DFT results

crystal, space group, functional, result
Zr2AuGe2 (zirconium gold germanide), No. 127, PET-OMat-S (machine-learned potential), elastic constant C44 87.42 GPa; Poisson's ratio (Hill average) 0.318; longitudinal speed of sound in a polycrystal 4.568 km/s; transverse speed of sound in a polycrystal 2.360 km/s; elastic Debye temperature 296.4 K
Cr2TiW2N5 (chromium titanium tungsten nitride), No. 156, TASK, density of states within about 0.4 eV of the Fermi level 0.585 states/eV per atom
Mg-Zr-Ir-Al compound MgZrIrAl, No. 216, LDA, mean electron mass 1.16 electron masses
Co-Ni-Al compound Co2Ni3Al5, No. 12, r2SCAN, mean distance from Ni to its 8 nearest neighbours 2.469 Å